- Pb$_3$Zn$_3$SeTe$_5$ (space group Cm), with the lattice vectors of Pb$_3$Cd$_3$SeTe$_5$: PBEsol mean distance to the nearest neighbour 2.699 Å, mean distance from the Zn site to its first shell of neighbours 2.831 Å
- MnPb4 (space group Fmmm), on the lattice of MnSn4: PBEsol+DMFT largest lasting moment of a d shell in the paramagnet 2.770 μB, largest instantaneous moment of a d shell 3.061 μB
- Ti$_7$W$_5$ (space group Cmmm), (001) in-plane biaxial strain of +3%: EAM (force field) energy relative to the unstrained cell 21.26 meV/atom, mean in-plane stress, positive in tension 6.545 GPa
- C$_4$Te$_6$ (space group P2$_1$/c): rVV10 lattice constant a 6.599 Å, lattice constant b 7.520 Å, lattice constant c 11.43 Å, density 4.935 g/cm³, β of the conventional cell 105.2 °
- Cd$_6$S$_5$Te (space group R3), uniaxial [1$\bar{1}$00] strain of -0.5%: r2SCAN mean electron effective mass 0.14 m_e
- YHf$_2$Al$_4$ (space group I4/mmm), (001) in-plane biaxial strain of -0.8%: PBEsol volume 19.6 Å³/atom
- C$_{10}$H$_{15}$N$_3$O$_8$ (space group P1), at 4 GPa: DD-RSH-CAM calculated band gap 7.64 eV
- LaPd$_4$Al (space group Cmmm): PBEsol+DMFT largest lasting moment of a d shell in the paramagnet 0.007 μB, largest instantaneous moment of a d shell 0.696 μB, mass enhancement of the quasiparticles 1.014
- ZnZrPd2 (space group P63/mmc), on the lattice of MgZrPd2: PET-OMAD-S (machine-learned potential) bulk modulus 115 GPa
- Zr$_4$Pt$_7$Ge$_6$ (space group Im$\bar{3}$m), at 2.5 GPa: r2SCAN lattice constant a 8.279 Å, density 12.68 g/cm³, mean distance to the nearest neighbour 2.665 Å, shortest distance from Zr to its first shell of neighbours 2.927 Å, longest distance from Zr to its first shell of neighbours 2.971 Å, change in volume -1.347 %
- La2Pd2Tl (space group P4/mbm), at 3 GPa: PBEsol (remark: doubtful) density of states within about 0.2 eV of the Fermi level 0.540 states/eV per atom
- VNi$_7$ (space group Fm$\bar{3}$m): PBEsol volume 10.6 Å³/atom
- Co$_3$Ga$_2$Al (space group P4/mmm): r2SCAN lattice constant a 2.839 Å, lattice constant c 8.494 Å, density 8.327 g/cm³, mean distance to the nearest neighbour 2.455 Å
- C$_{10}$H$_8$N$_2$O$_2$Te (space group P$\bar{1}$): rVV10 density 2.166 g/cm³, mean distance to the nearest neighbour 1.231 Å, lattice constant a 4.717 Å, lattice constant b 6.611 Å, lattice constant c 15.88 Å, mean distance from the Te site to its first shell of neighbours 1.904 Å
- GeSeTe (space group Immm), at 4.5 GPa: GAM density of states within about 0.2 eV of the Fermi level 0.378 states/eV per atom
- ordered MgS$_{0.25}$Se$_{0.75}$ (space group Amm2), (001) in-plane biaxial strain of +2.4%: r2SCAN volume 25.5 Å³/atom